Computed values

Q: What does vdW-DF-cx give for AgAlSTe (Cc)?
A: The electron effective mass m* is 0.15 m_e.

Q: What does DFT (LDA) give for a neutral Te interstitial in Sr4Te3 (R-3m) (28-atom cell, Sr-rich) (remark: doubtful: it includes the strain energy of another functional's geometry)?
A: The defect formation energy is -0.60 eV.

Task: estimate the DFT (LDA) result for a neutral V_La center in La2SeF2Cl2 (R-3m, No. 166) (supercell size: 28 atoms) (remark: doubtful: the cell, or its vacuum, may be too small for this result).
Answer: total spin magnetic moment of the cell 1 Bohr magnetons and largest local spin magnetic moment μ_spin 0.677 Bohr magnetons

Task: estimate the r2SCAN+rVV10 result for an Al_Ru center in Ba2LaRuO6 (R-3, No. 148) (site fraction 1/4) (remark: not the ground state).
Answer: total spin magnetic moment of the cell 7 Bohr magnetons and largest local spin magnetic moment μ_spin 1.453 Bohr magnetons

Q: What does DFT-PBEsol give for a neutral Pd vacancy in K3PdH5 (P4/mbm) (36-atom cell, from the pure elements)?
A: The defect formation energy is 3.09 eV.

Q: What does DFT-PBEsol give for the (110) surface of Ti5TaCo4 (P4/mmm, No. 123) (film thickness 6.3 Å)?
A: The total magnetic moment per atom is 0.01 μ_B/atom.

Task: estimate the BEEF-vdW result for the (11-20) surface of Zr3O (P6322, No. 182) (film thickness 14.0 Å).
Answer: vacuum work function 3.47 eV

Task: estimate the DFT-r2SCAN result for Mg2Cd2ZnS5 (Cm, No. 8).
Answer: electron effective mass m* 0.23 m_e